Calculated properties

Compound & System & Theory & Remark & Result \\
\hline
clean Ru(0001) & reaction Hf(NMe2)4 → C8H23HfN4* + H* (by C-H scission; Hf(NMe2)4 = tetrakis(dimethylamido)hafnium) at a full inhibitor layer of hexanethiol (bound by HexSH → C6H13S* + ½ H2; 5.7 per nm²), less one molecule per cell,, lateral cell area 1.57 nm², under 10 Pa of gas & transition-state theory on optB88-vdW//r2SCAN+rVV10 & not checked against measurements; from a constrained structure, not a true saddle; the final products' energy is unknown; with estimated vibrations & log₁₀ of the net reaction rate per surface site (s⁻¹) at 150 °C, side reactions ignored -45.9; log₁₀ of the net reaction rate per surface site (s⁻¹) at 250 °C, side reactions ignored -38.4; log₁₀ of the net reaction rate per surface site (s⁻¹) at 350 °C, side reactions ignored -33.3 \\
isolated neutral W–Bi atom pair & lowest state found, head-on (180° c.m. scattering), c.m. energies & scalar-relativistic CCSD(T) & not checked against measurements & turning-point distance for a collision energy of 300 eV 1.041 Å \\
amorphous In-Ga-Zn-O (In:Ga:Zn = 4:2:3) & In atom (bonded to 5 O; to 6 O without the defect; 2.38 Å from the defect) at an O vacancy (charge 0; the missing O was bonded to 4 In; nearest metals In at 2.2 Å, In at 2.2 Å, In at 2.4 Å, In at 2.4 Å and In at 3.1 Å) & HSE06 on r2SCAN geometries & such values missed their lab check, which had only other elements; a learned potential made the glass & C_Q(¹¹⁵In) 191 MHz \\
splitting of the silicon model compound Si(SiH3)2(OH)-SiH3 at the Si-Si bond by the HF2⁻ anion in water & 1 further explicit water, etchant at 1 mol/L, associative path & DLPNO-CCSD(T)/CBS//B3LYP-D4 plus ωB97M-V/SMD solvation & this method missed its lab check; with so few waters the separated reactants lie too high, so the etchant seems too reactive & ΔG(separated reactants → reactant complex) at 25 °C 16.8 kJ/mol; relative Gibbs energy of TS1 (Si-F formation, 25 °C, separated reactants taken as zero) 59.0 kJ/mol; Gibbs energy change from the separated reactants to the first intermediate (adduct) at 25 °C 40.1 kJ/mol; ΔG(separated reactants → Int2) at 25 °C, with the bond cleaved and a new substituent on the central atom 66.0 kJ/mol; ΔG(separated reactants → product complex) at 25 °C -89.5 kJ/mol \\